Simulation summary

Formula	Symmetry	System	Theory	Remark	Density of states within about 0.2 eV of the Fermi level [states/eV per atom]
AgCu	P4/mmm	(110) surface, 4.1 Å film	DFT-r2SCAN	doubtful	0.250
(001)-oriented tetragonal AgIn4 surface	#87	7.3 Å thick layer	N12	doubtful: the cell's symmetry or starting geometry may have kept it from a lower structure	0.530